DFT results

crystal & space group & case & theory & surface energy [J/m²] \\
\hline
CsCl-type RbI & Pm$\bar{3}$m & (1 1 0)-oriented surface, 12.3 Å thick film & SevenNet-0+D3(BJ) (machine-learned potential) & 0.2 \\